First-principles data

BaSnTe3 (C2/m) by r2SCAN+rVV10 shifted to the HSE06 gap → refractive index nearly perpendicular to (100) at a wavelength of 589 nm 3.08, n at 589 nm along the indicatrix axis 9° from the crystallographic c axis 3.30, RI at 589 nm (along b) 3.33
CaCo2Ga (P63/mmc) by DFT (r2SCAN) → cell volume per atom 18.8 Å^3/atom
La3Pt4Ge2 (C2/m) by DFT (r2SCAN) (remark: metallic, and in good metals electrons carry most of the heat) → ratio of bulk modulus to shear modulus 3.96, longitudinal wave speed cL 3.64 km/s, shear wave velocity 1.58 km/s, mean sound velocity vm 1.79 km/s, Debye temperature (ΘD) 187 K, amorphous limit of the lattice thermal conductivity 0.47 W m⁻¹ K⁻¹
Gd7Cs2SiCl18 (R-3, rhombohedral) by r2SCAN+rVV10 → average Bader charge of Cs 0.90 e, average Bader charge of Gd 1.94 e, average Bader charge of Si -1.94 e, average Bader charge of Cl -0.75 e
KVOBr4 (C2) by r2SCAN+rVV10 → average Bader charge of K 0.84 e, average Bader charge of V 1.95 e, average Bader charge of O -0.78 e, average Bader charge of Br -0.50 e
Au4Sr2GeSb3 (P-4m2, tetragonal) by r2SCAN+rVV10 → reflectivity at 450 nm 46 %, reflectivity at 550 nm 49 %, reflectivity at 633 nm 47 %, reflectivity at 650 nm 47 %
lithium thallium gallium iodide (LiTl2GaI4) (P2/m, monoclinic) by r2SCAN+rVV10 → electron DOS effective mass 0.39 mₑ, effective density of states for electrons at T = 300 K 6e+18 per cm³, E_CB2 − E_CB1 0.01 eV, effective mass of holes 0.33 mₑ, hole DOS effective mass 0.32 mₑ, valence band effective density of states Nv at 300 K 4.5e+18 per cm³
Ca3IrGa3Ge2 (P-62m) by DFT (r2SCAN) → shear elastic modulus 43.9 GPa, Young's modulus 110 GPa, transverse contraction ratio 0.25, ρ 6.15 g/cm3, bulk modulus B 72.5 GPa, universal anisotropic index 0.50